Calculated properties

SrCaMgSbP (Cmc21) by r²SCAN and r²SCAN+rVV10 => ε<sub>s</sub> 14.2
Y4TeS3 (P63/mmc) by DFT (r2SCAN) => temperature coefficient of resistivity at 300 K 0.36 % per K, resistivity ρ at T = 77 K 10 μΩ·cm, 8 nm wire resistivity at 300 K along the best of three axes 72 μΩ·cm, current-weighted carrier mean free path ℓ (300 K) 5.7 nm, transport relaxation time τ<sub>tr</sub> (Drude model, 300 K) 12 fs, Wiedemann–Franz estimate of κ<sub>e</sub> at T = 300 K 12 W m-1 K-1
SnSrS<sub>2</sub> (Cm, No. 8), p-type conduction by r²SCAN + spin-orbit coupling (remark: The undoped crystal's own electrons and holes change the coefficient by 10 μV/K or more up to 10¹⁸ per cm³ at 900 K, and the second set's often at heavier doping and lower temperature too. Those values hang on the gap, and on giving electrons and holes the same relaxation time. r2SCAN usually makes a gap too narrow. HSE06 gives these bands a gap of 0.82 eV) => absolute Seebeck coefficient S(T = 900 K) at doping level N = 1e+18 cm⁻³ 283 uV/K, absolute Seebeck coefficient S(T = 900 K) at doping level N = 1e+19 cm⁻³ 322 uV/K, absolute Seebeck coefficient S(T = 900 K) at doping level N = 1e+20 cm⁻³ 167 uV/K, absolute Seebeck coefficient S(T = 900 K) at doping level N = 1e+21 cm⁻³ 87 uV/K
MgMnN2 (R-3m), at 600 K by DFT (r2SCAN) => median phonon MFP for thermal transport 15 nm, κ-weighted median phonon speed 4.8 km s⁻¹, median relaxation time of heat-carrying phonons 3.0 ps
L12 Ir<sub>3</sub>Ti by PBEsol + spin-orbit coupling => room-temperature resistivity 13.0 μΩ·cm
VCrMgS<sub>4</sub> (Imma, No. 74) by DFT (r2SCAN) (remark: may be too low, without LO-TO splitting) => frequency of the highest phonon mode 408 cm⁻¹
InIrSe3 (C2/m), at 600 K by DFT (r2SCAN) => lattice thermal conductivity κ<sub>L</sub> in the a direction 5.2 W m-1 K-1, lattice thermal conductivity κ<sub>l</sub> in the b direction 4.3 W m-1 K-1, lattice thermal conductivity along the c axis 2.5 W m-1 K-1
SnYF<sub>7</sub> (P2<sub>1</sub>/c, No. 14) by DFT (r2SCAN) => electronic dielectric constant 2.19, ionic part of the relative permittivity 4.12, refractive index n 1.48, Δn 0.005, R (below E<sub>g</sub>) 0.037, α<sub>el</sub> 8.85 Å³ per formula unit